MoIr3Al2 [P4/mmm, no. 123], (101) surface plane, 13.8 Å slab
functional: PBEsol
calculated Eg: 0.0 eV

Ti7Al [Fm-3m], neutral Al-on-Ti antisite (next to 2 Al and 10 Ti), 32-atom cell
functional: AM05
density of states within about 0.4 eV of the Fermi energy: 1.470 states/eV per atom

ordered Mg0.25Zn0.5Hg0.25Se0.25Te0.75 [Pm, no. 6]
functional: PBEsol
K0: 47 GPa

MnP-type FeAs [Pnma, no. 62], (001) surface plane, 8.9 Å slab
functional: PBEsol+DMFT
remark: not the ground state
highest long-lived on-site d-electron moment in the paramagnetic (PM) phase: 1.605 μ_B
maximum equal-time d-shell moment: 2.188 μ_B
QP mass enhancement: 2.694

AgZn4 [I4/mmm, no. 139]
functional: r2SCAN+D3(BJ)-ATM
remark: doubtful
density of states within about 0.4 eV of the Fermi energy: 0.243 states/eV per atom

Pt8In2P [Cmmm, no. 65], point defect Cd_In, on 1 of 6 sublattice sites
functional: PBEsol
substitution energy: 0.8 eV

In2AlAs2Sb [Cm, no. 8], (010) surface plane, 8.6 Å slab
functional: LDA
ionization potential (IP): 5.0 eV

Ba4Ga2O [P2_1/m, no. 11], point defect Ga_i×, 28-site supercell
functional: PBEsol
density of states within about 0.4 eV of the Fermi energy: 0.693 states/eV per atom